Computed values

Ta3Nb5Co8 (space group Cm) by vdW-DF2 (remark: doubtful: it includes the strain energy of another functional's geometry) -> energy of mixing from TaCo and NbCo in the Cmcm structure -0.157 meV/atom
Ta5Nb3Co8 (space group Cm) by r²SCAN+rVV10 (remark: doubtful: it includes the strain energy of another functional's geometry) -> energy of mixing from TaCo and NbCo in the Cmcm structure 0.694 meV/atom